Au$_{2}$InGa$_{2}$ in P6$_{3}$/mmc, (11-20) top surface, current in that plane and perpendicular to [1-100], single crystal with fully diffuse surfaces / r²SCAN + a Boltzmann size-effect model (remark: not checked against measurements; its bulk resistivity comes from a calculation that missed its lab check) / 295 K resistivity of a 5 nm-thick film: 48.5 μΩ·cm / 295 K resistivity of a 10 nm-thick film: 34.7 μΩ·cm / 295 K resistivity of a 20 nm-thick film: 27.4 μΩ·cm
CrB-type YSi, (001) top surface, current along [100], single crystal with fully diffuse surfaces / r²SCAN + a Boltzmann size-effect model (remark: not checked against measurements; its bulk resistivity comes from a calculation that missed its lab check) / 295 K resistivity of a 5 nm-thick film: 165 μΩ·cm / 295 K resistivity of a 10 nm-thick film: 119 μΩ·cm / 295 K resistivity of a 20 nm-thick film: 95.5 μΩ·cm
LiRhAl2 in Fm-3m, averaged over orientations, single crystal with fully diffuse surfaces / r²SCAN + a Boltzmann size-effect model (remark: not checked against measurements; its bulk resistivity comes from a calculation that missed its lab check) / 295 K resistivity of a 5 nm-thick film: 16.5 μΩ·cm / 295 K resistivity of a 10 nm-thick film: 12.6 μΩ·cm / 295 K resistivity of a 20 nm-thick film: 10.5 μΩ·cm / 295 K resistivity of a 50 nm-thick film: 9.29 μΩ·cm
D03 Cu$_{3}$Al, (001) top surface, current along [110], single crystal with fully diffuse surfaces / r²SCAN + a Boltzmann size-effect model (remark: not checked against measurements; its bulk resistivity comes from a calculation that missed its lab check; the phonons aren't converged; the lattice has imaginary phonons at 295 K in one or more functionals) / 295 K resistivity of a 5 nm-thick film: 10.8 μΩ·cm / 295 K resistivity of a 10 nm-thick film: 7.73 μΩ·cm / 295 K resistivity of a 20 nm-thick film: 6.02 μΩ·cm
B2 PdAl in Pm-3m, averaged over orientations, single crystal with fully diffuse surfaces / r²SCAN + spin-orbit coupling + a Boltzmann size-effect model (remark: not checked against measurements; its bulk resistivity comes from a calculation that missed its lab check) / 295 K resistivity of a 5 nm-thick film: 15.8 μΩ·cm / 295 K resistivity of a 10 nm-thick film: 11.9 μΩ·cm / 295 K resistivity of a 20 nm-thick film: 9.74 μΩ·cm / 295 K resistivity of a 50 nm-thick film: 8.34 μΩ·cm
LiCu$_{2}$Ge in Fm-3m, (110) top surface, current in that plane and perpendicular to [1-10], single crystal with fully diffuse surfaces / r²SCAN + a Boltzmann size-effect model (remark: not checked against measurements; its bulk resistivity comes from a calculation that missed its lab check) / 295 K resistivity of a 5 nm-thick film: 15.2 μΩ·cm / 295 K resistivity of a 10 nm-thick film: 11.5 μΩ·cm / 295 K resistivity of a 20 nm-thick film: 9.40 μΩ·cm
Mo$_{2}$CoB$_{2}$ in Immm, (110) top surface, current in that plane and perpendicular to [1-11], single crystal with fully diffuse surfaces / r²SCAN + a Boltzmann size-effect model (remark: not checked against measurements; its bulk resistivity comes from a calculation that missed its lab check) / 295 K resistivity of a 5 nm-thick film: 31.6 μΩ·cm / 295 K resistivity of a 10 nm-thick film: 26.1 μΩ·cm / 295 K resistivity of a 20 nm-thick film: 23.4 μΩ·cm
ZrIr in Cmcm, (011) top surface, current along [100], single crystal with fully diffuse surfaces / r²SCAN + a Boltzmann size-effect model (remark: not checked against measurements; its bulk resistivity comes from a calculation that missed its lab check) / 295 K resistivity of a 5 nm-thick film: 11.8 μΩ·cm / 295 K resistivity of a 10 nm-thick film: 9.80 μΩ·cm / 295 K resistivity of a 20 nm-thick film: 8.62 μΩ·cm